Crystal; Symmetry; Case; Theory; Result
C7H3F2N; P21/m, monoclinic; -; r2SCAN+D3(BJ); "shear modulus (Hill average) 4.72 GPa; Young's modulus (Hill average) 12.44 GPa; Poisson's ratio (Hill average) 0.319"
Fe2Ni5Pd5; Pmm2; Pmm2 order with 67% unlike pairs; PET-OMat-S (machine-learned potential); "shear modulus (Hill average) 72.81 GPa; Young's modulus (Hill average) 186.9 GPa; energy relative to the Pmmm order with 67% unlike pairs 1.832 meV/atom; Poisson's ratio (Hill average) 0.283; longitudinal speed of sound in a polycrystal 4.908 km/s; transverse speed of sound in a polycrystal 2.698 km/s"